When NbBr5 + (CH3)3CNH2 → Nb((CH3)3CNH)Br4 + HBr (protonolysis, gas phase) is calculated with ωB97X-D3(BJ), the reacting Nb-Br bond length in reactant 1 is 2.45 Å, the Mayer bond order of the reacting Nb-Br bond in the first reactant is 1.16, the Nb Hirshfeld charge (first reactant) is 0.61 e, the H–N interatomic distance for the bond undergoing reaction in the second reactant is 1.02 Å and the Mayer bond order of the reacting H-N bond in the second reactant is 0.99.
We ran ωB97X-D3(BJ) on the post-reaction complex of the gas-phase ligand exchange NbBr5 + Al(N(CH3)2)3 → Nb(N(CH3)2)Br4 + Al(N(CH3)2)2Br (total electron spin 0) and found that its Nb-Br internuclear distance for the bond broken in going from reactants to products is 4.24 Å, its bond order (Mayer) of the Nb–Br bond broken on going from reactants to products is 0.03, its Al-N internuclear distance for the bond broken in going from reactants to products is 3.80 Å, its bond order (Mayer) of the Al–N bond broken on going from reactants to products is 0.00, its distance between the Nb and N atoms that become bonded in the reaction is 1.86 Å and its Mayer bond order for the niobium–nitrogen bond established in the course of the reaction is 1.41.